Task: estimate the LDA result for a (001) slab of HfCoAl2 (Cmcm, #63) (film 6.6 angstroms in thickness).
Answer: density of states N(E) averaged over approximately E_F ± 0.2 eV 0.782 states/eV per atom

Task: estimate the optB88-vdW result for a (110) slab of Ti2MoNi (P4/mmm, #123) (film 4.4 angstroms in thickness).
Answer: density of states N(E) averaged over approximately E_F ± 0.2 eV 1.157 states/eV per atom

Task: estimate the r2SCAN result for the (100) surface of ZrNb2C2 (Immm) (9.7 Å film).
Answer: density of states N(E) averaged over approximately E_F ± 0.2 eV 0.404 states/eV per atom

Task: estimate the r²SCAN+SOC result for HfAu5 (C2/m, #12).
Answer: density of states N(E) averaged over approximately E_F ± 0.2 eV 0.420 states/eV per atom

Q: What does HSE06 give for a (100) slab of PtAl3 (Pnma, #62) (film 10.2 angstroms in thickness)?
A: The density of states N(E) averaged over approximately E_F ± 0.2 eV is 0.311 states/eV per atom.

Task: estimate the r2SCAN result for a slab cut parallel to the (010) plane of MoPt5 (≈12 Å thick, Pt → Ir substitution at the outermost Pt sites).
Answer: density of states N(E) averaged over approximately E_F ± 0.2 eV 0.995 states/eV per atom

Q: What does BLYP give for a (010) slab of PdNi2Ge2 (Pm, #6) (film 9.2 angstroms in thickness)?
A: The density of states N(E) averaged over approximately E_F ± 0.2 eV is 0.561 states/eV per atom.

Task: estimate the AM05 result for the (110) surface of Mg3Y4Ru2 (P2/m) (10.2 Å film).
Answer: density of states N(E) averaged over approximately E_F ± 0.2 eV 0.777 states/eV per atom